Computed values

1. Ca₄Mn₃TiO₁₀ (P1): r2SCAN+U magnetisation 0.40 T, spin polarisation at Fermi level 100 %
2. BaSrAg (C2/m): r²SCAN mean Bader basin volume (Ba) 40.0 Å³, mean Bader basin volume (Sr) 35.9 Å³, mean Bader basin volume (Ag) 45.7 Å³